Calculated properties

With HSE06 on r2SCAN geometries, we obtain for a Ga atom (bonded to 4 O; 3.33 Å from the defect) at an O vacancy holding one H (charge -1; as H on metal; the missing O was bonded to 1 In and 2 Ga; nearest metals Ga at 1.7 Å, In at 1.8 Å, Ga at 2.3 Å, Ga at 3.2 Å and Ga at 3.3 Å) in amorphous In-Ga-Zn oxide (In:Ga:Zn = 1:4:1) (remark: such values missed their lab check; a learned potential made the glass; metals trap two of the electrons, and in HSE06 such forms are almost never as stable as charge +1) a nuclear quadrupole coupling constant C_Q of ⁷¹Ga of 18.7 MHz.